Simulation summary

Cu$_6$LaSr$_2$ (space group P6/mmm)
functional: r2SCAN meta-GGA
ε$_1$ at 633 nm: -7.7
imaginary part of the dielectric constant at a wavelength of 633 nm: 11

CrMg$_2$Y$_3$S$_8$ (space group R-3m)
functional: r2SCAN shifted to the HSE06 gap
computed offset of the absorption onset above the band gap: 0.37 eV
direct absorption edge (α = 10 μm⁻¹): 2.91 eV
direct optical absorption coefficient α at λ = 589 nm: 0.00 per μm
ideal PCE at 0.5 μm absorber thickness (direct transitions only): 8.9 %

Os$_4$Sr$_{11}$O$_{24}$ (space group I4$_1$/a)
functional: r2SCAN meta-GGA
total spin moment M$_{spin}$ with spin–orbit coupling (SOC): 0.07 μB per formula unit

PdSe$_6$Cl$_2$ (space group P2$_1$/c)
functional: r2SCAN+rVV10
palladium 4d occupation number per atom: 8.9
palladium 4d band centre (filled states only, valence band top at zero): -2.35 eV
selenium 4p occupation number per atom: 4.0
selenium 4p band centre (filled states only, valence band top at zero): -3.23 eV
chlorine 3p occupation number per atom: 5.5
chlorine 3p band centre (filled states only, valence band top at zero): -2.77 eV

VRa$_2$Cl$_6$ (space group P2$_1$/c)
functional: r2SCAN+U+rVV10
modulus of the V atomic spin moment with SO coupling: 2.44 Bohr magnetons

Co$_2$CaN$_2$ (space group I4/mcm)
functional: r2SCAN meta-GGA
absorptive part of the interband relative permittivity at 0.5 eV: 4.9
absorptive part of the interband relative permittivity at 0.75 eV: 13
absorptive part of the interband relative permittivity at 1 eV: 22
absorptive part of the interband relative permittivity at 1.25 eV: 30
absorptive part of the interband relative permittivity at 1.5 eV: 22
absorptive part of the interband relative permittivity at 2 eV: 16

SrMgInGe2 (space group I-4m2)
functional: r2SCAN meta-GGA
indium 5s occupation number per atom: 1.2
In 5s-band center vs. E$_F$ (occupied states): -6.28 eV
indium 5p occupation number per atom: 2.4
In 5p-band center vs. E$_F$ (occupied states): -3.77 eV
germanium 4s occupation number per atom: 1.6
Ge 4s-band center vs. E$_F$ (occupied states): -8.31 eV

Zr$_4$CNS$_2$ (space group P-3m1)
functional: r2SCAN meta-GGA
bulk modulus: 174 GPa

Cu$_8$CaAs$_4$ (space group I4/m)
functional: r2SCAN meta-GGA
elastic constant C$_{11}$: 118 GPa
elastic constant C$_{12}$: 75.0 GPa
elastic constant C$_{13}$: 61.2 GPa
elastic constant C$_{33}$: 141 GPa
elastic constant C$_{44}$: 34.4 GPa
elastic constant C$_{66}$: 8.6 GPa

BiAgCaSe$_3$ (space group P2$_1$/m)
functional: r2SCAN+rVV10
ΔH$_f$: -0.9 eV/atom

IrPdSbO$_6$ (space group P-31c)
functional: r2SCAN meta-GGA
O quadrupolar coupling constant C$_Q$ (absolute value): 7.00 MHz
position of the highest-frequency peak in the oxygen NQR spectrum: 2.10 MHz

Sc3Mg2Al (space group P4/mmm)
functional: r2SCAN meta-GGA
average Bader volume of Sc: 16.1 Å3
average Bader volume of Mg: 24.5 Å3
average Bader volume of Al: 33.6 Å3

MgAg8Ga4 (space group C2/m)
functional: r2SCAN meta-GGA
Ag 4d contribution to N(E$_F$) in states per eV per Ag atom: 0.053
Ga 4s contribution to N(E$_F$) in states per eV per Ga atom: 0.11
Ga 4p contribution to N(E$_F$) in states per eV per Ga atom: 0.45

Cs4AuIBr2 (space group P2/m)
functional: HSE06 hybrid DFT
computed smallest valence-to-conduction band separation at the same k-point: 4.01 eV
computed E$_{gap}$ with SO coupling: 3.87 eV
computed lowest direct energy gap with spin–orbit effects: 3.95 eV

AlAuCa (space group Pnma)
functional: r2SCAN meta-GGA
electric field gradient (EFG) V$_{zz}$ at calcium nuclei: 1.89 ×10²¹ V/m²
(V$_{xx}$ − V$_{yy}$)/V$_{zz}$ at the Ca site: 0.20
Ca quadrupolar coupling constant C$_Q$ (absolute value): 1.87 MHz
position of the highest-frequency peak in the calcium NQR spectrum: 0.399 MHz
electric field gradient (EFG) V$_{zz}$ at aluminum nuclei: -0.87 ×10²¹ V/m²
(V$_{xx}$ − V$_{yy}$)/V$_{zz}$ at the Al site: 0.78

MnK$_2$F$_4$ (space group I4/mmm)
functional: HSE06 hybrid DFT
size of the largest magnetic moment inside any manganese atomic sphere: 4.23 Bohr magnetons
expt.: ordered moment 4.54 μB (K2NiF4 type, single crystal, for Mn, 4.2 K, neutron scattering)

Ru$_3$TaSc$_2$ (space group Cmmm)
functional: r2SCAN meta-GGA
d$_{NN}$(Ta–Ru): 2.69 Å
d$_{NN}$(Sc–Ru): 2.72 Å

Ga$_7$MgBa$_2$ (space group P-4m2)
functional: r2SCAN meta-GGA
Ba 5d contribution to N(E$_F$) in states per eV per Ba atom: 0.25
Ga 4s contribution to N(E$_F$) in states per eV per Ga atom: 0.036
Ga 4p contribution to N(E$_F$) in states per eV per Ga atom: 0.25

Cr2FeB2 (space group Immm)
functional: r2SCAN meta-GGA
unscreened intraband plasma energy: 2.90 eV
unscreened plasma energy (minimum over polarisation directions): 2.61 eV
lowest-energy plasmon: 11.09 eV
solar absorptance at zero transmittance: 43 %
visible light transmittance of a 10 nm film: 17 %
spectral extent of optical hyperbolicity: 0.00 eV

Cu$_2$CaS$_2$ (space group I4$_1$/amd)
functional: r2SCAN shifted to the HSE06 gap
direct absorption edge (α = 1 μm⁻¹): 2.77 eV
computed offset of the absorption onset above the band gap: 0.02 eV
direct absorption edge (α = 10 μm⁻¹): 3.11 eV
direct optical absorption coefficient α at λ = 589 nm: 0.00 per μm
ideal PCE at 0.5 μm absorber thickness (direct transitions only): 7.4 %

BiNdNa$_2$S$_4$ (space group P2/m)
functional: r2SCAN meta-GGA
d$_{NN}$(Bi–S): 2.83 Å
d$_{NN}$(Nd–S): 2.84 Å
d$_{NN}$(Na–S): 2.94 Å

Pd4AgSe (space group P21/m)
functional: r2SCAN meta-GGA
unscreened intraband plasma energy: 3.06 eV
unscreened plasma energy (minimum over polarisation directions): 2.27 eV
localized surface plasmon resonance quality factor −ε$_1$/ε$_2$ at 633 nm: 0.28
solar absorptance at zero transmittance: 39 %
visible light transmittance of a 10 nm film: 25 %
spectral extent of optical hyperbolicity: 0.00 eV

TlBSe3 (space group Cc)
functional: r2SCAN shifted to the HSE06 gap
refractive index extrapolated to infinite wavelength: 2.67
high-frequency relative permittivity: 7.14
real part of the complex refractive index at 589 nm: 3.02
birefringence in the long-wavelength limit: 0.317
birefringence at 589 nm: 0.437
direct absorption edge (α = 1 μm⁻¹): 2.22 eV

MnCoLi$_3$O$_5$ (space group C2/m)
functional: r2SCAN+U
electron effective mass for density of states calculations: 22 mₑ
electron effective density of states (Nc) at room temperature: 2.5e+21 cm^-3
CB1–CB2 separation within the CBM spin channel: 0.09 eV
hole effective mass m$_p$*: 11 mₑ
hole DOS effective mass: 9.2 mₑ
effective valence band density of states (300 K): 7e+20 cm^-3